Computed values

[RPBE] H diffusion along the coincidence interface of Cu(111) with N-terminated wurtzite AlN(000-1), 13:9 lattice match, 13.9° rotation, strains of -2.2% and -2.2% in AlN (remark: the same calculation in r2SCAN missed its lab check; an idealized interface; some host atoms leave their sites in the lowest form; the cell's two interfaces act on each other across the thin layer): energy of interstitial H above the most favourable H configuration there = 0.20 eV